DFT results

| crystal | symmetry | case | functional | remark | result |
|---|---|---|---|---|---|
| Ti3N4 | Pnma | - | HSEsol+SOC | - | computed smallest direct gap 0.935 eV |
| C24H20ClNO2S2 | P-1 | - | rev-vdW-DF2 | doubtful: it includes the strain energy of another functional's geometry | formation energy -0.07 eV/atom |
| Hg4BeMgS6 | Cm | - | hybrid DFT (HSE06) | - | formation energy -0.57 eV/atom |
| CuFeNiCo | Pmm2 | +3% biaxial strain in the (001) plane | CHGNet 0.3.0 (machine-learned potential) | - | volume 11.6 Å³/atom |
| Cu2MnHfS4 | I-42m | - | vdW-DF-C09 | - | net magnetic moment 0.00 μB/atom |
| Pd3Ca2As | R-3m | on the lattice of Ca2Ni3As | DFT (r2SCAN) | - | density of states within about 0.2 eV of the Fermi level 0.387 states/eV per atom |
| B5AlN4P2 | R3 | - | rSCAN | - | volume 8.9 Å³/atom |
| ZrNbHfS6 | R3 | - | DFT (LDA) | - | density of states within about 0.2 eV of the Fermi level 0.512 states/eV per atom |
| NbTiMoO6 | P3m1 | - | r2SCAN+rVV10 | doubtful: a missing or small moment may come from starting with too little spin, or none | density of states within about 0.2 eV of the Fermi level 0.424 states/eV per atom; largest spin moment on one atom 0.000 μB |
| SnIn2Pd6Sb | P-6m2 | - | BLYP | - | density of states within about 0.2 eV of the Fermi level 0.470 states/eV per atom |
| wurtzite GeC | P6_3mc | - | optB88-vdW | doubtful: it includes the strain energy of another functional's geometry | formation energy 0.37 eV/atom |
| Cu7Co | P2/m | - | DFT-PBEsol | - | density 9.329 g/cm³; mean distance to the nearest neighbour 2.488 Å; lattice constant a 4.375 Å; lattice constant b 2.488 Å; lattice constant c 8.364 Å; β of the conventional cell 99.92 ° |